First-principles data

Q: What does r2SCAN+rVV10 give for a Cl atom (bonded to Al) of intact adsorbed AlCl3 on AlN(0001) with 75% F coverage relative to the top-layer Al sites (surface coverage 1.00 nm⁻²) (remark: the slab has an unscreened polarization field; partly dissociated, with a bond stretched by over 18%; at best metastable, as a reacted form is lower; a bond of the surface opens)?
A: The chlorine–aluminum bond length is 2.05 Å and the height above the topmost non-hydrogen atom of the adsorbate-free surface is 3.0 Å.

Q: What does PBEsol at r2SCAN's lattice give for Al on Si's site next to S on O's site in α-quartz SiO2 (space group P3221) (charge +2, C1 symmetry, atom: the defect's Al, with 4 O and 1 Si as neighbours)?
A: The largest wavenumber from the one-atom partial Hessian (rest of the lattice frozen) is 633 cm⁻¹.

Q: What does RPBE//r2SCAN+rVV10 give for the removal of one surface atom as NH3(g) on initially bare ZrN(100), after adsorbing 4.8 H per nm² (0.84 nm² cell) (remark: not checked against measurements; a rebuilt layer, which a real surface needn't reach; an upper bound)?
A: The energy required for removal at the least strongly held site found, any ligands being taken from the surface is 1.63 eV.

Q: What does r2SCAN give for Ag hopping between interstitial positions in AlAs (aluminium arsenide) (path: the lowest for long-range travel, charge +1) (remark: a rival form or path lies close; not checked against measurements)?
A: The lowest principal value of the migration dipole tensor, P_saddle − ⟨P_ground⟩ with the ground state averaged over its orientations (positive when it dilates the lattice) is -0.3 eV, the second-largest eigenvalue of the migration dipole tensor P_sad − ⟨P_gs⟩, ground state averaged over its orientations, positive sign for dilation is 3.3 eV and the largest principal value of the saddle-point elastic dipole tensor relative to the orientationally averaged ground-state dipole tensor (positive for lattice expansion) is 3.3 eV.

Q: What does PBEsol ΔSCF on r2SCAN+rVV10 geometries give for a surface O atom (bonded to 2 Al, and to Al of the adsorbate; accepting an H bond from O; 0.1 Å above the adsorbate-free surface's top heavy atom) beside the adsorbed product of the step O-AlEt2* + H2O2 → O-AlEt(OEt)* + H2O (earlier: AlEt3 monomer binds at O-H and loses Et as C2H6) on hydroxylated α-Al2O3(0001) surface with 15.3 bridging OH groups per nm² (surface coverage 0.73 nm⁻²) (remark: its lab check passed, but had no case like this; the product may have lower forms)?
A: The O 1s BE (vs. E_vac of the adsorbate-free surface, one-point calibration to experiment) is 534.14 eV and the O 1s binding energy shift relative to the substrate peak is -0.20 eV.

Task: estimate the HSE06 result for a substitutional Au dopant adjacent to an interstitial vanadium atom in Si (elemental silicon) (charge 0, spin 1, about C3v symmetry, nucleus: Si with 3 Si at 2.34 to 2.41 Å, 1 Au at 2.44 Å and 1 V at 2.74 Å, 2.74 Å from the atom with the most spin, mean of 3 alike).
Answer: N↑ − N↓ in the atom's Voronoi cell -0.044 electrons, N_s↑ − N_s↓ in the atom's PAW sphere -0.007 electrons, N_p↑ − N_p↓ in the atom's PAW sphere -0.018 electrons and d-orbital spin population in the atom's PAW sphere -0.002 electrons

Q: What does HSE06 give for N on O's site near the interface of amorphous SiO2 on β-Ga2O3(-201) (3.1 Å deep, β-Ga2O3 side of interface 1) (remark: one site in one model; shallow levels aren't counted)?
A: The lowest-formation-energy charge state, E_F at VBM of β-Ga2O3 is 1 e and the preferred charge state for Fermi level at CBM (β-Ga2O3) is -1 e.

Q: What does HISS give for N on Si's site near the interface of SiO2 on the polar faces of 4H-SiC (0.6 Å into the 4H-SiC from interface 2, the C face, (000-1), of 4H-SiC against SiO2, at a site bonded to 4 C, Fermi level at the VBM of 4H-SiC, against N2 molecules and Si) (remark: one site in one model; includes a wider rearrangement of the stack; not checked against measurements)?
A: The defect formation energy E_f for q = +3 is 2.43 eV, the defect formation energy E_f for q = +1 is 0.67 eV, the defect formation energy E_f for q = 0 is 2.70 eV, the defect formation energy E_f for q = -1 is 5.77 eV, the defect formation energy E_f for q = -2 is 10.42 eV and the defect formation energy E_f for q = -3 is 14.93 eV.

Q: What does r2SCAN on HSE06 geometries give for a substitutional Tc impurity at the Ga site in beta-gallium sesquioxide (space group C2/m) (charge +3, spin 1/2, on the Ga site with 4 O at a mean 1.84 Å, about Cs symmetry, nucleus: O with 1 Tc at 1.75 Å and 1 Ga at 2.18 Å, 1.75 Å from the atom with the most spin) (remark: in a test radical the isotropic part was over 25% off the all-electron value)?
A: The ¹⁷O isotropic hyperfine coupling constant is -6.51 MHz and the A_dip(¹⁷O) (A∥ = A_iso + 2A_dip) is -11.9 MHz.

Q: What does PBEsol give for the band of the Ga-N stretch of N bonded to three Ga and Hf (mixed with the antisymmetric Hf-N stretch of N bonded to three Ga and Hf; symmetric Ga-N stretch of N bonded to three Ga and Hf; the lower in wavenumber of 2 such; one mode per cell) at the reacting site after the step HfCl4 → HfCl3* + Cl* on clean GaN(10-10) (1.0 nm² per periodic cell) (remark: the product may have lower forms)?
A: The band position (harmonic approximation) is 436 cm⁻¹.

Q: What does TASK on r2SCAN geometries give for C-doped AlSb (F-43m, 5.4×10²⁰ cm⁻³, 3.12% of Sb sites substituted) (neutral dopants in a periodic supercell, lattice constants fixed at the undoped r2SCAN+rVV10 values, without SOC) (remark: not checked against measurements)?
A: The Fermi level penetration into the valence band (rigid bands of the pure host, same hole density) is 0.181 eV and the density of states at the Fermi energy for a rigid-band model of the pristine host with equal hole density is 4.5e+21 per eV per cm³.

Task: estimate the HSE06 at r2SCAN's lattice result for a F–Ti defect pair (F_O–Ti_Hf) in hafnon (hafnium(IV) silicate) (charge -1, Cs symmetry, local vibrational mode: the only one, mainly a stretch of Si-F, in a phonon gap) (remark: its lab check passed, but had no case like this).
Answer: harmonic wavenumber ν̃ 760 cm⁻¹

Q: What does transition-state theory with Eckart tunneling on r2SCAN-D4//ωB97X-D3(BJ) give for the gas-phase ligand exchange Mo(allyl)Cp(CO)2 + SiH(CH3)3 = MoHCp(CO)2 + Si(CH2CHCH2)(CH3)3 (remark: not checked against measurements)?
A: The log10 k at 100 °C (high-pressure limit, k in cm³ molecule⁻¹ s⁻¹) is -40.7, the log10 k at 200 °C (high-pressure limit, k in cm³ molecule⁻¹ s⁻¹) is -35.4, the log10 k at 300 °C (high-pressure limit, k in cm³ molecule⁻¹ s⁻¹) is -31.9 and the log10 k at 400 °C (high-pressure limit, k in cm³ molecule⁻¹ s⁻¹) is -29.5.

Task: estimate the rev-vdW-DF2 result for the band of the rock of CH3 bonded to Si (mixed with the antisymmetric Si-C stretch of CH3 bonded to Si; the 2nd highest in wavenumber of 3 such; 2 modes per cell) at the reacting site before the step Cl* + SiMe3* → SiMe3Cl (earlier: SiMe3Cl dissociates at its bond to Cl) on bare iridium (111) substrate (1.0 nm² per periodic cell) (remark: not checked against measurements).
Answer: infrared intensity I_⊥ (per cell, field perpendicular to the surface plane) 0.0 km/mol

Q: What does r2SCAN-D4//rev-vdW-DF2 give for solid Zn(C8H14NO)2 (C8H14NO has SMILES CCCN=C(C)C=C(C)[O-]) (molecules packed in space group C2, Z(primitive) = 2) (remark: the same calculation in rev-vdW-DF2 missed its lab check on differences between like compounds; melting and decomposition are ignored; this method overstates metal-organics' vapor pressures, on average over tenfold)?
A: The log10 of the vapor pressure in Pa at 25 °C is -3.8, the log10 of the vapor pressure in Pa at 125 °C is 1.9, the log10 of the vapor pressure in Pa at 175 °C is 3.7, the log10 of the vapor pressure in Pa at 225 °C is 5.2 and the sublimation point at 1 Torr is 405 K.

Q: What does optB88-vdW//rev-vdW-DF2 give for the H-transfer step from adsorbed CH2CCH2 to the Pt(111) surface, CH2CCH2* → CH2CCH* + H* (remark: the same calculation in rev-vdW-DF2 missed its lab check)?
A: The forward activation barrier from the adsorbed reactant is 0.87 eV and the E_a,app (from the gas-phase reactant) is -1.41 eV.

Task: estimate the ωB97M-V/SMD//B3LYP-D4 result for Si–N bond cleavage in Si(CH2SiH3)(OH)2-NHSiH3 (SiCN cluster model) by HF with HCl in aqueous solution (associative route in 1 M pre-associated etchant with 3 extra explicit solvent waters) (remark: this method missed its lab check).
Answer: ΔE_elec of the reactant complex vs. separated reactants -73.8 kJ mol⁻¹, electronic energy of transition state 1 (silicon–fluorine bond formation) referenced to the infinitely separated reactants -50.8 kJ mol⁻¹, adduct-intermediate electronic energy measured from the reactants at infinite separation -103.1 kJ mol⁻¹, E_el(TS2, Si–N cleavage) − E_el(separated reactants) -94.5 kJ mol⁻¹ and electronic energy of the product complex relative to the isolated reactants -150.2 kJ mol⁻¹

Q: What does optB88-vdW//rev-vdW-DF2 give for RhF6* on NH-precovered Rh(111), 6.0 NH nm⁻² (slab cell with a surface area of 1.01 nm²) (remark: the same calculation in rev-vdW-DF2 missed its lab check on clean surfaces; the layer rearranges into a higher form than its reference, and a lower one may exist)?
A: The adsorption energy (negative values indicate binding) is -5.07 eV and the coverage-induced change in adsorption energy from the clean surface (positive if weaker) is -0.77 eV.

Q: What does r2SCAN+rVV10 give for cobalt cluster (n = 6) on a bare monoclinic-phase ZrO2(-111) substrate (unreacted adsorbed state) (remark: this method missed its lab check; the flat form isn't level)?
A: The energy change on going from the flat-lying to the heaped or upright form is -0.25 eV.

Task: estimate the HSE06 on r2SCAN geometries result for an O atom (bonded to 3 Ga and 1 Zn; 3.32 Å from the defect) at interstitial H (charge +1; as a hydroxyl; nearest metals Ga at 2.4 Å, Zn at 2.6 Å, Ga at 2.7 Å, Zn at 2.9 Å and Ga at 3.1 Å) in amorphous Ga-Zn-O with Ga:Zn = 1:1 (remark: such values missed their lab check; a learned potential made the glass).
Answer: NQCC C_Q for ¹⁷O 3.91 MHz

Task: estimate the rev-vdW-DF2 result for the WO(C2H4)Cl3/W(110) adsorption system (remark: some starts fell apart, so it may be short-lived).
Answer: C–H bond distance in the adsorbate 1.15 Å

Q: What does r2SCAN give for an In atom (bonded to 5 O; 2.52 Å from the defect) at interstitial H (charge +1; as a hydroxyl; nearest metals Ga at 2.3 Å, In at 2.5 Å, In at 2.5 Å, Ga at 2.6 Å and Ga at 2.8 Å) in amorphous In-Ga-Zn oxide (In:Ga:Zn = 1:4:1) (remark: such values missed their lab check, which had only other elements; a learned potential made the glass)?
A: The C_Q(¹¹⁵In) is 206 MHz and the η (EFG) is 0.32.

Q: What does r2SCAN molecular dynamics give for the recoil ejection of Al from the surface of O/Al(110) at a coverage of 6.7 atoms/nm² (Al pushed directly away from the surface along its normal, 7 Al-Al and 4 Al-O bonds holding it, 1.75 Å beneath the uppermost atom, 0.90 nm² cell at 0 K) (remark: this method missed its lab check on differences between elements' cohesive energies)?
A: The threshold energy for recoil ejection is 8.45 eV and the threshold recoil energy as a multiple of the removal energy without relaxation is 0.94.

Q: What does ωB97X-D3(BJ) give for the gas-phase protolysis SiH2Cl2 + PH3 → PH2SiHCl2 + H2?
A: The ΔS_r(T = 298 K, P = 1 bar) is -23.7 J/(mol K) and the reaction zero-point energy change ΔE_ZPE is -11.1 kJ mol⁻¹.